Simulation summary

vdW-DF-C09 predicts that HfGeZr2O8 [P-42m] (remark: doubtful: it includes the strain energy of another functional's geometry) has an energy of mixing from HfZrO4 and GeZrO4 in the Pban structure of -39.58 meV/atom.